HSE06 hybrid DFT predicts that the Se-vacancy pair (Se_As–V_Ga) in zinc-blende AsGa (charge 0, spin 1, about Cs symmetry, nucleus: As with 3 Ga at 2.44 to 2.46 Å, with the most spin, mean of 2 alike) (remark: the ground state is unsure; the isotropic part lacks core polarization; in a test radical the isotropic part was over 25% off the all-electron value) has an arsenic-75 hyperfine tensor eigenvalue with the smallest absolute value of 108 MHz, an intermediate-magnitude principal value of the ⁷⁵As hyperfine tensor of 112 MHz and a ⁷⁵As A-tensor principal value A_3 (ordered by increasing magnitude) of 339 MHz.